RuCo<sub>2</sub>NiSi<sub>8</sub> [C2/m] by DFT-PBE → d<sub>min</sub>(Ru–first shell) 2.424 Å, distance from Ru to its farthest first-shell neighbor 2.462 Å